First-principles data

We ran r2SCAN meta-GGA on Ba3Pd7Pt2 [R-3m] and found that its ratio of absorption cross-section to particle volume for a small sphere suspended in water at wavelengths of 400 to 700 nm is 14 μm²/μm³ and its ratio of absorption cross-section to particle volume for a small sphere suspended in water at wavelengths of 700 to 1350 nm is 4.8 μm²/μm³.

We ran r2SCAN meta-GGA on Ca$_{4}$Al$_{3}$Sn [Pmm2] and found that its ratio of absorption cross-section to particle volume for a small sphere suspended in water at wavelengths of 400 to 700 nm is 22 μm²/μm³ and its ratio of absorption cross-section to particle volume for a small sphere suspended in water at wavelengths of 700 to 1350 nm is 7.0 μm²/μm³.

When Ca6Si2ON [Fm-3m] is calculated with r2SCAN meta-GGA, the ratio of absorption cross-section to particle volume for a small sphere suspended in water at wavelengths of 400 to 700 nm is 7.6 μm²/μm³ and the ratio of absorption cross-section to particle volume for a small sphere suspended in water at wavelengths of 700 to 1350 nm is 10 μm²/μm³.

When HoFe2Ge2 [I4/mmm] is calculated with r2SCAN meta-GGA, the ratio of absorption cross-section to particle volume for a small sphere suspended in water at wavelengths of 400 to 700 nm is 18 μm²/μm³ and the ratio of absorption cross-section to particle volume for a small sphere suspended in water at wavelengths of 700 to 1350 nm is 5.7 μm²/μm³.